First-principles data

N₄Si₃ [P6₃/m], P = 15 GPa, starting from P63; DFT-LDA; enthalpy with the P63/m phase taken as zero: 0.000 meV/atom